Task: estimate the r2SCAN meta-GGA result for a Ga atom (bonded to 4 O; 3.13 Å from the defect) at an O vacancy with one H 2.9 Å away (charge -1; as H on metal; the missing O was bonded to 1 In, 1 Ga and 2 Zn; the metals nearest to the vacant site are Ga at 1.7 Å, In at 1.9 Å, Zn at 2.2 Å, Zn at 2.3 Å and In at 3.6 Å) in amorphous In-Ga-Zn-O (In:Ga:Zn = 3:2:1) (remark: not checked against measurements; a learned potential made the glass; it may ionize in a larger cell; metals trap two of the electrons, and in HSE06 such forms are almost never as stable as charge +1; without the cell's charged background, about 0.2 eV higher per unit of positive charge; with the core hole its sign may differ).
Answer: Ga 1s XPS binding energy shift (initial-state approximation) referenced to the mean of all Ga sites in the defect-free film 0.02 eV and defect-induced initial-state shift in the Ga 1s binding energy of the same atom 0.05 eV

Q: What does r2SCAN meta-GGA give for a Ga atom (bonded to 4 O; 3.07 Å from the defect) at an O vacancy (charge +2; the missing O was bonded to 1 In and 2 Zn; nearest metals Zn at 2.0 Å, Zn at 2.4 Å, In at 2.7 Å, Ga at 3.1 Å and Ga at 3.5 Å) in amorphous In-Ga-Zn-O (In:Ga:Zn = 1:1:2) (remark: not checked against measurements; a learned potential made the glass; without the cell's charged background, about 0.2 eV higher per unit of positive charge; with the core hole its sign may differ)?
A: The Ga 1s XPS binding energy shift (initial-state approximation) referenced to the mean of all Ga sites in the defect-free film is 0.27 eV and the defect-induced initial-state shift in the Ga 1s binding energy of the same atom is 0.27 eV.

Task: estimate the r2SCAN meta-GGA result for a Ga atom (bonded to 4 O; to 5 O without the defect; 2.36 Å from the defect) at an O vacancy with one H 3.0 Å away (charge +1; as H on metal; the missing O was bonded to 2 In and 2 Ga; the metals nearest to the vacant site are In at 2.2 Å, Ga at 2.4 Å, Ga at 2.4 Å, In at 2.8 Å and Ga at 3.4 Å) in amorphous In-Ga oxide (In:Ga = 1:1) (remark: not checked against measurements; a learned potential made the glass; without the cell's charged background, about 0.2 eV higher per unit of positive charge; with the core hole its sign may differ).
Answer: Ga 1s XPS binding energy shift (initial-state approximation) referenced to the mean of all Ga sites in the defect-free film 0.14 eV and defect-induced initial-state shift in the Ga 1s binding energy of the same atom 0.00 eV

Task: estimate the r2SCAN meta-GGA result for a Ga atom (bonded to 4 O; 3.88 Å from the defect) at an O vacancy with one H 2.7 Å away (charge -1; as H on metal; the missing O was bonded to 2 In and 2 Zn; the metals nearest to the vacant site are In at 1.7 Å, Zn at 1.9 Å, In at 2.0 Å, Zn at 2.7 Å and Ga at 3.6 Å) in amorphous In-Ga-Zn-O (In:Ga:Zn = 5:1:6) (remark: not checked against measurements; a learned potential made the glass; it may ionize in a larger cell; metals trap two of the electrons, and in HSE06 such forms are almost never as stable as charge +1; without the cell's charged background, about 0.2 eV higher per unit of positive charge; with the core hole its sign may differ).
Answer: Ga 1s XPS binding energy shift (initial-state approximation) referenced to the mean of all Ga sites in the defect-free film 0.10 eV and defect-induced initial-state shift in the Ga 1s binding energy of the same atom 0.13 eV

Task: estimate the r2SCAN meta-GGA result for a Ga atom (bonded to 5 O; to 4 O without the defect; 2.41 Å from the defect) at interstitial H (charge -1; as a hydroxyl; nearest metals Ga at 2.4 Å, Zn at 2.5 Å, Zn at 3.1 Å, Ga at 3.1 Å and Zn at 3.2 Å) in non-crystalline Ga-Zn oxide of metal composition Ga:Zn = 2:1 (remark: not checked against measurements; a learned potential made the glass; it may ionize in a larger cell; metals trap two of the electrons; without the cell's charged background, about 0.2 eV higher per unit of positive charge; with the core hole its sign may differ).
Answer: Ga 1s XPS binding energy shift (initial-state approximation) referenced to the mean of all Ga sites in the defect-free film 0.03 eV and defect-induced initial-state shift in the Ga 1s binding energy of the same atom -0.17 eV

Task: estimate the r2SCAN meta-GGA result for a Ga atom (bonded to 5 O; 2.39 Å from the defect) at an O vacancy holding two H (charge 0; as two H on metals; the missing O was bonded to 3 Ga; nearest metals Ga at 1.8 Å, Ga at 1.9 Å, Ga at 2.0 Å, Ga at 2.8 Å and Ga at 3.2 Å) in amorphous Ga2O3 (remark: not checked against measurements; a learned potential made the glass; with the core hole its sign may differ).
Answer: Ga 1s XPS binding energy shift (initial-state approximation) referenced to the mean of all Ga sites in the defect-free film -0.15 eV and defect-induced initial-state shift in the Ga 1s binding energy of the same atom -0.02 eV

Q: What does r2SCAN meta-GGA give for a Ga atom (bonded to 4 O; 3.46 Å from the defect) at an O vacancy (charge 0; the missing O was bonded to 2 Ga and 1 Zn; nearest metals Ga at 1.5 Å, Ga at 1.7 Å, Ga at 3.5 Å, Ga at 3.6 Å and Zn at 3.6 Å) in amorphous Ga-Zn oxide (Ga:Zn = 1:1) (remark: not checked against measurements; a learned potential made the glass; includes a lasting rearrangement of the glass; with the core hole its sign may differ)?
A: The Ga 1s XPS binding energy shift (initial-state approximation) referenced to the mean of all Ga sites in the defect-free film is 0.40 eV and the defect-induced initial-state shift in the Ga 1s binding energy of the same atom is 0.04 eV.

Q: What does r2SCAN meta-GGA give for a Ga atom (bonded to 4 O; to 5 O without the defect; 3.40 Å from the defect) at interstitial H (charge -1; as H on metal; nearest metals In at 1.7 Å, Ga at 1.8 Å, Ga at 2.5 Å, Zn at 3.1 Å and Ga at 3.4 Å) in amorphous In-Ga-Zn-O (In:Ga:Zn = 1:2:1) (remark: not checked against measurements; a learned potential made the glass; usually not the lowest form at this charge; includes a lasting rearrangement of the glass; without the cell's charged background, about 0.2 eV higher per unit of positive charge; with the core hole its sign may differ)?
A: The Ga 1s XPS binding energy shift (initial-state approximation) referenced to the mean of all Ga sites in the defect-free film is 0.39 eV and the defect-induced initial-state shift in the Ga 1s binding energy of the same atom is 0.18 eV.